First-principles data

| compound | symmetry | case | theory | harmonic mean of the directional hole effective masses [m0] |
|---|---|---|---|---|
| ordered SnHf0.5Ti0.5O3 | Amm2 | same cell size and shape as Pb2HfTiO6 | r²SCAN | 0.532 |